Calculated properties

When a surface Ir atom (bonded to 9 Ir, and to Si of the adsorbate; 0.1 Å above the adsorbate-free surface's top heavy atom) beside reacted trisilylamine (split into H3NSi3 (on Ir) and 6 × H (on Ir)) on bare (111)-oriented iridium surface (coverage 0.98 per nm²) is calculated with RPBE ΔSCF on r2SCAN+rVV10 geometries (remark: its lab check passed, but had no case like this; other products may be lower), the binding energy of the Ir 4f7/2 photoemission line (zero at the Fermi level, calibrated using one measured line) is 60.46 eV and the Ir 4f7/2 chemical shift referenced to the substrate's own Ir 4f7/2 line is -0.35 eV.